Computed values

the hcp Ru(0001) / 1 atomic plane of bcc Ta(110) / hcp Ru(0001) junction (layers given from bottom to top, coincidence supercell of 11:9:11 surface cells, strain ≤ 0.1%, close-packed directions rotated by 5° then 5° from one crystal to the next) was studied in r2SCAN meta-GGA (remark: an idealized interface), where its Q_Bader/A of the lower Ru equals -5.5 e/nm², its electrons lost per unit area by the Ta (Bader analysis, negative if gained) equals 11.1 e/nm² and its Bader charge per area on the upper Ru (positive = electron loss) equals -5.5 e/nm².